{"compound": "Mn₄Ni₄PdPt", "space_group": "P4/m, tetragonal", "method": "DFT (PBEsol)", "density [g/cm³]": 10.16, "mean distance to the nearest neighbour [Å]": 2.510, "lattice constant a [Å]": 6.025, "lattice constant c [Å]": 3.403, "mean distance from the Pd site to its 8 nearest neighbours [Å]": 2.580}
{"compound": "Cl₃Np", "space_group": "P6₃/m, hexagonal", "method": "r2SCAN meta-GGA", "onset of strong absorption (10 per μm) [eV]": 3.932, "reflectance at 589 nm [%]": 12.22, "refractive index at 589 nm": 2.074, "extinction coefficient at 589 nm": 0.024, "refractive index at 193 nm": 2.519, "extinction coefficient at 193 nm": 0.446}
{"compound": "double perovskite Ba₂CdO₆W", "space_group": "Fm-3m, cubic", "method": "DFT (PBEsol)", "Poisson's ratio (Hill average)": 0.313, "longitudinal speed of sound in a polycrystal [km/s]": 5.216, "transverse speed of sound in a polycrystal [km/s]": 2.720, "elastic Debye temperature [K]": 372.5}
{"compound": "BiCo₂Cu₂In₂Sb", "space_group": "P1, triclinic", "system": "P1 order with 67% unlike pairs", "method": "r2SCAN meta-GGA", "volume [Å³/atom]": 17.2}
{"compound": "L12-ordered CoPt₃", "system": "-0.5% uniaxial strain along [001]", "method": "DFT (PBEsol)", "density [g/cm³]": 19.09, "mean distance to the nearest neighbour [Å]": 2.703, "shortest distance from Co to its first shell of neighbours [Å]": 2.703, "longest distance from Co to its first shell of neighbours [Å]": 2.712, "mean transverse strain [%]": 0.186}
{"compound": "Ba₅In", "space_group": "P4/mmm, tetragonal", "system": "-1% uniaxial strain along [100]", "method": "DFT (PBEsol)", "density of states within about 0.2 eV of the Fermi level [states/eV per atom]": 1.483, "energy relative to the unstrained cell [meV/atom]": 0.360, "uniaxial stress, positive in tension [GPa]": -0.227}
{"compound": "K₂S₃Si", "space_group": "C2/m, monoclinic", "method": "HSE06 hybrid DFT", "mean distance from the K site to its 7 nearest neighbours [Å]": 3.398}
{"compound": "C₃Ti₂V₂", "space_group": "R3m, rhombohedral", "method": "PET-OMAD-S (machine-learned potential)", "volume [Å³/atom]": 10.3}
{"compound": "AgAuSc", "space_group": "P4/mmm, tetragonal", "method": "DFT-LDA", "density of states within about 0.2 eV of the Fermi level [states/eV per atom]": 0.378}
{"compound": "BCo₆Ga₂", "space_group": "P-62m, hexagonal", "method": "PET-OMat-S (machine-learned potential)", "lowest optical phonon at the zone centre (negative if imaginary) [cm⁻¹]": 71.02}
{"compound": "Mg2ZrTiNi4Bi4", "space_group": "I-4", "method": "SevenNet-l3i5 (machine-learned potential)", "formation energy [eV/atom]": -0.29}
{"compound": "AuCClSe", "space_group": "Cmcm, orthorhombic", "system": "-1% biaxial strain in the (010) plane", "method": "HSE06+D3", "volume [Å³/atom]": 29.0}
{"compound": "BaLu₂O₆Sr₂", "space_group": "I4/mmm, tetragonal", "method": "MACE-MPA-0+D3(BJ) (machine-learned potential)", "formation energy [eV/atom]": -3.26}
{"compound": "Ba₂LaO₆Ta", "space_group": "R-3, rhombohedral", "system": "+1.5% uniaxial strain along [1-100], other dimensions held", "method": "DFT (PBEsol)", "remark": "doubtful", "electron effective mass [m_e]": 0.82}
{"compound": "AsIn₆P₃Sb₂", "space_group": "P3m1, trigonal", "system": "+2% uniaxial strain along [0001], other dimensions held", "method": "HSE06 hybrid DFT", "computed band gap [eV]": 0.00}
{"compound": "ordered Cd₀.₅Hg₀.₅Se₀.₅Te₀.₅", "space_group": "Pmm2, orthorhombic", "system": "+3% biaxial strain in the (010) plane", "method": "LAK", "computed band gap [eV]": 0.00}
{"compound": "ordered Mg₀.₅Cd₀.₅CoNiIn", "space_group": "P-4m2, tetragonal", "method": "MS-PBEl", "density of states within about 0.2 eV of the Fermi level [states/eV per atom]": 0.489, "spin polarisation near the Fermi level [%]": -19.00, "largest spin moment on one atom [μB]": 1.441}
{"compound": "Pb₂SSnTe₂", "space_group": "C2/m, monoclinic", "method": "HSE06 hybrid DFT", "computed smallest direct gap [eV]": 0.432}
{"compound": "C14H4S12", "space_group": "P-1", "system": "at 2 GPa", "method": "HSE06+D3", "lattice constant a [Å]": 6.009, "lattice constant b [Å]": 6.200, "lattice constant c [Å]": 12.17, "density [g/cm³]": 2.200, "mean distance to the nearest neighbour [Å]": 1.430, "shortest distance from H to its first shell of neighbours [Å]": 1.083}
{"compound": "Br₄C₄S₃", "space_group": "P-1, triclinic", "system": "+1.5% biaxial strain in the (010) plane", "method": "HSE06+D3", "remark": "doubtful", "hole mass (harmonic mean over directions) [m_e]": 3.311}
{"compound": "SrAu4Bi4", "space_group": "I4/m", "method": "r2SCAN meta-GGA", "remark": "without LO-TO splitting", "highest zone-center phonon [cm-1]": 143}
{"compound": "Fe2Pd8Pt", "space_group": "C2/m", "method": "MACE-MPA-0 (machine-learned potential)", "bulk modulus [GPa]": 171}
{"compound": "NiV₈", "space_group": "I4/mmm, tetragonal", "method": "HSE06 hybrid DFT", "density of states within about 0.2 eV of the Fermi level [states/eV per atom]": 0.665}
{"compound": "Eu₃SnTe₅Zn", "space_group": "R3m, rhombohedral", "system": "at 2 GPa", "method": "HSE06 hybrid DFT", "magnetic moment [μB/atom]": 2.10}
{"compound": "AuH₆Rb₂Tl", "space_group": "Fm-3m, cubic", "method": "r2SCAN meta-GGA", "volume [Å³/atom]": 15.4}
{"compound": "AgBiCu", "space_group": "I4/mmm, tetragonal", "system": "+1.2% uniaxial strain along [100]", "method": "DFT (PBEsol)", "volume [Å³/atom]": 19.6}
{"compound": "Hf₄MgN₅", "space_group": "Immm, orthorhombic", "system": "on the lattice of MgTi4N5", "method": "r2SCAN+SOC", "density of states within about 0.2 eV of the Fermi level [states/eV per atom]": 0.177}
{"compound": "LaRuSn", "space_group": "P4/nmm, tetragonal", "method": "HSE06 hybrid DFT", "elastic constant C33 [GPa]": 100.9, "elastic constant C44 [GPa]": 16.36, "Poisson's ratio (Hill average)": 0.296}
{"compound": "C₉H₁₁ClN₂O", "space_group": "P-1, triclinic", "system": "at 0.5 GPa", "method": "optB86b-vdW", "computed band gap [eV]": 2.85}
{"compound": "HgMg₂S₂Te", "space_group": "P3m1, trigonal", "method": "r2SCAN meta-GGA", "formation energy [eV/atom]": -1.00}
{"compound": "Kr", "space_group": "P6₃/mmc, hexagonal", "system": "+2% uniaxial strain along [1-100]", "method": "HSE06+D3", "volume [Å³/atom]": 56.3}
{"compound": "GdMnSi", "space_group": "P4/nmm, tetragonal", "system": "+0.5% biaxial strain in the (100) plane", "method": "PET-OMat-S (machine-learned potential)", "volume [Å³/atom]": 18.7}